Calculations on the reaction Nb-O + NH3 → Nb-NH2 + H-O of one molecule with one Nb-O bond in amorphous phase of Nb2O5 (at one 2 Å bond picked as typical, with the attacked Nb bonded to 6 O, and the leaving O to 2 Nb at an angle of 148° to the bond, in the product) with r2SCAN+rVV10 (remark: a learned potential made the glass; other bonds change too; the attacked bond doesn't fully break) yield a Bader charge of the attacked Nb of 2.84 e, a Bader charge of the leaving O of -1.25 e, a Bader charge of the molecule's N of -1.37 e and a Bader charge of the transferred H of 0.65 e.